DFT results

formula  case  functional  remark  result
tBuCOOH adsorbed on Si0.5Ge0.5(100)-(2×1), with one H on each dimer atom  molecular adsorbate, areal density 0.82 nm⁻²  r2SCAN+rVV10  one random arrangement of the alloy; at best metastable, as a reacted form is lower in r2SCAN+rVV10  smallest interatomic distance between non-bonded adsorbate H and surface H atoms 2.12 angstrom; largest change in carbon-carbon bond length on adsorption 0.015 angstrom
HBr on a Si(100)-(2×1) slab whose dimers each hold one NH2 and one H, with all NH2 on the same side of the row  molecular adsorbate, areal density 0.85 nm⁻²  r2SCAN+rVV10  at best metastable, as a reacted form is lower in r2SCAN+rVV10  smallest interatomic distance between non-bonded adsorbate H and surface H atoms 1.70 angstrom; largest-magnitude change in Br-H bond length on adsorption (signed) 0.024 angstrom
Hf(OtBu)4 adsorbed on TiN(111), with a full layer of NH in the places of the next N  molecular adsorbate, areal density 0.68 nm⁻²  r2SCAN+rVV10  an idealized termination  smallest interatomic distance between non-bonded adsorbate H and surface H atoms 2.02 angstrom; largest-magnitude change in Hf-O bond length on adsorption (signed) 0.013 angstrom
SiMe3(NEt2) adsorbed on diamond(100)-(2×1), with one H on each dimer atom  coverage 0.99 per nm², intact  r2SCAN+rVV10  -  smallest interatomic distance between non-bonded adsorbate H and surface H atoms 2.18 angstrom
Ta(NMe2)5 adsorbed on α-cristobalite SiO2(101) with 2.4 OSiMe3 and 2.4 OH per nm²  molecular adsorbate, areal density 0.61 nm⁻²  r2SCAN+rVV10  one of several forms of this termination  smallest interatomic distance between non-bonded adsorbate H and surface H atoms 2.10 angstrom; largest-magnitude change in Ta-N bond length on adsorption (signed) 0.017 angstrom